GGA-PBEsol run on Hf₃TaSe₈, V_{Se}[0] (site 1 of 4) in a sheet, 36-atom cell finished: density of states within about 0.4 eV of the Fermi level = 0.290 states/eV per atom
GGA-PBEsol run on Hf₂NbSb in P4/mmm, no. 123, Ta_{Nb}, 25% Ta finished: density of states within about 0.4 eV of the Fermi level = 0.657 states/eV per atom
GGA-PBEsol run on FeRh₅Pt₄ in P4/mmm, no. 123, Ni_{Pt} (site 2 of 2), 25% Ni (remark: not the ground state) finished: density of states within about 0.4 eV of the Fermi level = 1.477 states/eV per atom, spin polarisation near the Fermi level = 3.57 %, net spin moment of the cell = 2.187 μB, largest spin moment on one atom = 2.384 μB
HSE12s run on 4H-BaRuO3 in P63/mmc finished: density of states within about 0.4 eV of the Fermi level = 0.441 states/eV per atom
rVV10 run on NbW₃SSe₇ in Pm, no. 6, Se_{W}[0] (site 2 of 3), 24-atom cell finished: density of states within about 0.4 eV of the Fermi level = 0.496 states/eV per atom
optPBE-vdW run on D022 tantalum trialuminide in I4/mmm, no. 139, Ti_{Al} (site 1 of 2), 2.08% Ti finished: density of states within about 0.4 eV of the Fermi level = 0.234 states/eV per atom
r²SCAN run on Mg2Pt5Sb in Pbam finished: density of states within about 0.4 eV of the Fermi level = 0.346 states/eV per atom
TASK run on SrCaNi₄Sn₂ in P6̄m2, no. 187, V_{Ca}[0], 32-atom cell finished: density of states within about 0.4 eV of the Fermi level = 0.607 states/eV per atom
BEEF-vdW run on TaZn3 in P4/mmm, Ga substituting for Zn (next to 4 Ta and 8 Zn), 1 in 24 finished: density of states within about 0.4 eV of the Fermi level = 0.297 states/eV per atom
r2SCAN+D3(BJ)-ATM run on SrMg₂Rh₂ in I4/mmm, no. 139, Hᵢ[0], 25-atom cell finished: density of states within about 0.4 eV of the Fermi level = 0.364 states/eV per atom
r2SCAN+rVV10 run on PdAuIn2 in P4/mmm, Pt substituting for Pd, 1 in 8 finished: density of states within about 0.4 eV of the Fermi level = 0.252 states/eV per atom
r2SCAN+SOC run on YC₂ (yttrium dicarbide) in C2/m, no. 12, N_{C} (next to 1 C), 1 in 16 finished: density of states within about 0.4 eV of the Fermi level = 0.133 states/eV per atom
optB86b-vdW run on A15 trivanadium silicide in Pm3̄n, no. 223, As_{Si}, 1 in 8 finished: density of states within about 0.4 eV of the Fermi level = 1.243 states/eV per atom
r²SCAN run on CuMoO4-III in P-1 (remark: not the ground state) finished: density of states within about 0.4 eV of the Fermi level = 0.037 states/eV per atom, spin polarisation near the Fermi level = -23.54 %, largest spin moment on one atom = 0.686 μB
GGA-PBEsol run on BaCa3Zn4Sn4 in C2/m finished: density of states within about 0.4 eV of the Fermi level = 0.279 states/eV per atom
HSE run on Au₆Zn₈Sn in R3̄, no. 148, Ga_{Zn} (6-fold site), 1 in 16 (remark: doubtful) finished: density of states within about 0.4 eV of the Fermi level = 0.208 states/eV per atom
TASK run on Ge2BiGaTe5 in R3m, Al substituting for Ge (site 1 of 2), 12.5% Al finished: density of states within about 0.4 eV of the Fermi level = 0.262 states/eV per atom
HISS run on PtAgCuAl₃ in Pmm2, no. 25 finished: density of states within about 0.4 eV of the Fermi level = 0.338 states/eV per atom
HISS run on RuS, neutral Ru vacancy in a sheet, 36-atom cell finished: density of states within about 0.4 eV of the Fermi level = 0.203 states/eV per atom
r2SCAN-L run on Sr₂Au₄Al₃Ge in P4̄m2, no. 115 finished: density of states within about 0.4 eV of the Fermi level = 0.418 states/eV per atom
r2SCAN+SOC run on Sr₂Ir₃AgGe₄ in C222, no. 21 finished: density of states within about 0.4 eV of the Fermi level = 0.557 states/eV per atom
MS1 run on SrAg₄ in I4/mmm, no. 139 finished: density of states within about 0.4 eV of the Fermi level = 0.345 states/eV per atom
r2SCAN-L run on Cu3AlTe4 in I-42m finished: density of states within about 0.4 eV of the Fermi level = 0.589 states/eV per atom
OFR2 run on Ti₉Fe₂Au₁₆ in Imm2, no. 44, middle pair finished: density of states within about 0.4 eV of the Fermi level = 0.455 states/eV per atom
vdW-DF3-opt2 run on Hf₂Ti₂GeSi₇ in C2, no. 5 finished: density of states within about 0.4 eV of the Fermi level = 0.340 states/eV per atom
AM05 run on TaCoSi in Pnma finished: density of states within about 0.4 eV of the Fermi level = 0.466 states/eV per atom
r2SCAN+rVV10 run on Sc₃PtGa₂Al₃ in P6̄2m, no. 189, Mn_{Sc}, 1 in 9 finished: density of states within about 0.4 eV of the Fermi level = 0.261 states/eV per atom, spin polarisation near the Fermi level = 8.70 %, net spin moment of the cell = 4.498 μB, largest spin moment on one atom = 4.235 μB
mBEEF run on SrLaIr in P3m1, Gd substituting for La, 1 in 9 finished: density of states within about 0.4 eV of the Fermi level = 0.491 states/eV per atom, spin polarisation near the Fermi level = 3.08 %, net spin moment of the cell = 7.505 μB, largest spin moment on one atom = 6.959 μB
DFT-LDA run on TaMn₂Al in Fm3̄m, no. 225 finished: density of states within about 0.4 eV of the Fermi level = 0.865 states/eV per atom, spin polarisation near the Fermi level = -55.64 %, largest spin moment on one atom = 1.037 μB, magnetocrystalline anisotropy (positive for an easy axis) = 0.000 meV/atom, magnetocrystalline anisotropy per volume (positive for an easy axis) = 0.000 MJ/m³, orbital moment of the most magnetic element = 0.030 μB
vdW-DF-cx run on hexagonal chromium heminitride, W_{Cr}, 1 in 18 finished: density of states within about 0.4 eV of the Fermi level = 1.032 states/eV per atom
HISS+SOC run on Sr₂Zn₆Sn₃ in P31m, no. 157 finished: density of states within about 0.4 eV of the Fermi level = 0.181 states/eV per atom
GGA-PBEsol run on Sc3Rh4Cu in R-3m, neutral Rh-on-Sc antisite (8-fold site), 32-atom cell finished: density of states within about 0.4 eV of the Fermi level = 0.654 states/eV per atom